Calculated properties

* 4H-SiC (P63mc), interstitial Rh, 4H polytype, charge 0, spin 1/2, about C1 symmetry: DD-PBE0 on HSE06 geometries net spin on all the C atoms 0.62 electrons, net spin on all the Rh atoms 0.25 electrons, net spin on all the Si atoms 0.13 electrons
* diamond (carbon), substitutional sulfur next to substitutional germanium, charge -1, spin 1/2, about Cs symmetry: DD-PBE0 on HSE06 geometries net spin on all the C atoms 0.73 electrons, net spin on all the Ge atoms 0.01 electrons, net spin on all the S atoms 0.26 electrons
* β-Ga2O3 (C2/m), C on O's site next to Mg on Ga's site, charge 0, spin 1/2, on the O site with 3 Ga at a mean 1.91 Å and the Ga site with 6 O at a mean 2.00 Å, about C1 symmetry: r²SCAN on HSE06 geometries net spin on all the C atoms 0.71 electrons, net spin on all the Ga atoms 0.03 electrons, net spin on all the Mg atoms 0.03 electrons, net spin on all the O atoms 0.23 electrons
* monoclinic hafnium oxide (P21/c), tin dopant on a hafnium site next to a carbon dopant on an oxygen site, charge -1, spin 1/2, on the O site with 4 Hf at a mean 2.20 Å, about C1 symmetry: r²SCAN on HSE06 geometries (remark: this charge is never the stable one) net spin on all the C atoms 0.72 electrons, net spin on all the Hf atoms 0.11 electrons, net spin on all the O atoms 0.18 electrons, net spin on all the Sn atoms -0.01 electrons
* monoclinic ZrO2 (P21/c), C on O's site next to Ge on Zr's site, charge +1, spin 1/2, on the O site with 4 Zr at a mean 2.21 Å, about C1 symmetry: HSE (remark: this charge is never the stable one) net spin on all the C atoms 0.72 electrons, net spin on all the Ge atoms 0.01 electrons, net spin on all the O atoms 0.22 electrons, net spin on all the Zr atoms 0.04 electrons
* HfZrO4 (HZO) (Pc), carbon dopant on an oxygen site next to a carbon dopant on an oxygen site, polar orthorhombic phase, Hf and Zr in alternate (001) planes, charge +1, spin 1/2, on the O site with 2 Hf and 2 Zr at a mean 2.19 Å and the O site with 2 Hf and 2 Zr at a mean 2.19 Å, about C1 symmetry: PBEsol on HSE06 geometries (remark: this charge is never the stable one) net spin on all the C atoms 0.46 electrons, net spin on all the Hf atoms 0.05 electrons, net spin on all the O atoms 0.21 electrons, net spin on all the Zr atoms 0.28 electrons